Simulation summary

- Al2W3NbTa2 (C2): PBEsol formation energy -0.11 eV per atom
- Nb2Ta2CN3 (P-3m1), substitutional O on the N site (O_N) (next to 6 Ta), 16.7% O substitution: r2SCAN lattice constant a 3.045 Å, lattice constant c 11.02 Å, mean distance from the doped site to its 6 nearest neighbours 2.328 Å, change in volume per atom 0.206 %
- Zn6Hg3CdS10 (Pm): Stillinger-Weber (force field) volume 21.8 Å³ per atom
- β-AuTi3 (Pm-3n), substitutional Zr on the Au site (Zr_Au), 25% Zr substitution: WC density of states within about 0.4 eV of the Fermi level 1.328 states/eV per atom
- InAg3Mg2 (11-20) (P-3m1), thickness t = 7.0 Å: PET-MAD-S 1.6 (machine-learned potential) surface energy 0.82 J/m²
- Sb13PSe14Te7 (R3): r²SCAN+D3(BJ) lattice constant a 10.83 Å, lattice constant c 29.66 Å
- InV2 (I4/mmm): PET-OMAD-S (machine-learned potential) volume 15.6 Å³ per atom
- C15 Ni2Gd, neutral Gd vacancy defect (Vac_Gd), supercell size: 24 atoms: PBEsol+DMFT largest lasting moment of a d shell in the paramagnet 0.133 μB, largest instantaneous moment of a d shell 1.024 μB
- Al2Sr3Ge2 (010) (Immm), thickness t = 4.8 Å: HISS calculated band gap 0.00 eV
- Al8Rh2Ir (P1), neutral N in an interstitial position (N_i), supercell size: 33 atoms: HSE06 density of states within about 0.4 eV of the Fermi level 0.227 states/eV per atom
- Sn3AlLa4 (Pmm2), substitutional Cd on the Al site (Cd_Al), 1/4 substitution: LDA density of states within about 0.4 eV of the Fermi level 0.869 states/eV per atom
- W2InLiO8 (C2/c), substitutional Zn on the Li site (Zn_Li), 1/4 substitution: HSE06 calculated widest gap near the Fermi level 4.394 eV, calculated gap between filled and empty levels 0.000 eV
- Zn2SiO4-V (Imma), Co substituting for Zn (site 2 of 3), 1 in 8: DD-r²SCANH calculated widest gap near the Fermi level 5.272 eV, calculated gap between filled and empty levels 5.272 eV, net spin moment of the cell 3 μB, largest spin moment on one atom 2.769 μB; vs measured: undoped Zn2SiO4 (willemite, R-3): band gap 5.4 eV
- In2Te3, two-dimensional (2D) nanosheet: HSE12 (remark: doubtful) ionization energy 5.50 eV
- Tl11HgNb4S16 (I-4m2): rMS-RPBEl largest spin moment on one atom 0.290 μB
- InBiSe2 (R-3m), (10-10) surface, 8.5 Å film: r2SCAN ionization energy 4.38 eV